{"compound": "bare Mo(110) versus amorphous SiO2 with 4.1 OH per nm²", "system": "initial uptake of bis(tert-butylimido)bis(dimethylamido)molybdenum after the inhibitor bis(dimethylamino)dimethylsilane (100 Pa; a layer with a one-molecule gap in each cell wherever it stays), precursor at 10 Pa", "method": "transition-state theory on r2SCAN+rVV10 (no better than guessing on published processes)", "remark": "this method missed its lab check on sticking probabilities; first steps on ideal surfaces, not a film's selectivity; one patch of a glass that a learned potential made; the limits are for a further step that takes 1 s or no time; the slab has a lower form; this approach missed its lab check on selectivity; uptake on Mo(110) is rough; uptake on SiO2 is rough", "lower estimate of log10 of the relative uptake rate, Mo(110) vs. SiO2, at T = 250 °C": 5.4, "lower estimate of log10 of the relative uptake rate, Mo(110) vs. SiO2, at T = 350 °C": 2.7, "upper bound on log10 of the uptake-rate ratio, Mo(110) to SiO2, at 250 °C": 7.8, "upper bound on log10 of the uptake-rate ratio, Mo(110) to SiO2, at 350 °C": 8.5}